DFT results

At the r2SCAN+D3(BJ) level, S at the Br position in RhTe6Br3 in R-3c, no. 167 (1/12 substitution) shows an energy of substitution of 1.6 eV.